First-principles data

formula	symmetry	functional	formation energy [eV per atom]
tetragonal Fe₂Ge₃	P4̄c2	rev-vdW-DF2	-0.14
cubic LaRu₄Sb₁₂	Im3̄	r2SCANh	-0.47